First-principles data

| crystal | space group | functional | remark | result | measured |
|---|---|---|---|---|---|
| Li8SnSi | I41/a | r²SCAN | - | net spin moment 0.0 μB per atom | - |
| MnSO₄ | Cmcm | r2SCAN+U | - | D_calc 3.44 g/cc; decomposition energy (negative if stable) -140 meV atom⁻¹ | density 3.47 g/cm³ (α, X-ray density, from lattice constants) |
| Ho2LuScS6 | R3 | r2SCAN+rVV10 | - | heat of formation -2.3 eV atom⁻¹ | - |
| YCoNi₄ | P6/mmm | r²SCAN | - | heat of formation -0.2 eV atom⁻¹ | - |
| LuCo5P3 | Pnma | r²SCAN | the magnetic order is undecided | maximum on-site magnetic moment 1.41 μB; saturation magnetization 0.11 T; magnitude of the spin polarisation of the Fermi-level density of states 5 %; energy of the lowest non-ferromagnetic order relative to the ferromagnetic state -3 meV per magnetic atom | - |
| PdSe₂Cl₆ | P1̄ | r2SCAN+rVV10 | - | lattice energy (E_latt) 160.0 kJ/mol | - |
| LiMgScIrO₆ | R3 | r²SCAN | - | maximum on-site magnetic moment 1.10 μB; saturation magnetization 0.00 T; energy of the lowest non-ferromagnetic order relative to the ferromagnetic state -63 meV per magnetic atom | - |
| NbV₃O₆ | R3̄ | r2SCAN+U | - | maximum on-site magnetic moment 2.09 μB; saturation magnetization 0.00 T; energy of the lowest non-ferromagnetic order relative to the ferromagnetic state -118 meV per magnetic atom | - |
| Mn₂GaS₄ | Fd3̄m | r²SCAN | - | heat of formation -0.9 eV atom⁻¹ | - |
| U₃O₈(OH)₂ | P1̄ | r²SCAN | - | theoretical E_g (direct) 2.36 eV | - |
| CeRhAs | I4₁md | r²SCAN | - | net spin moment 0.0 μB per atom | - |
| Ag₂Se | F4̄3m | PBE | - | net spin moment 0.0 μB per atom | - |
| K₃CoMnS₃ | Pm | r²SCAN | - | average volume per atom 26 Å^3/atom | - |
| NaLuMnSc₂F₁₂ | P3 | r²SCAN | - | D_calc 4.98 g/cc; decomposition energy (negative if stable) 38 meV atom⁻¹; energy of cohesion 5.47 eV atom⁻¹ | - |
| KAgPdI₆ | P3̄1c | r2SCAN+rVV10 | - | D_calc 5.29 g/cc; decomposition energy (negative if stable) 113 meV atom⁻¹; energy of cohesion 2.34 eV atom⁻¹ | - |
| CeMg₄NiAg₄ | P4/m | r²SCAN | - | net spin moment 0.1 μB per atom | - |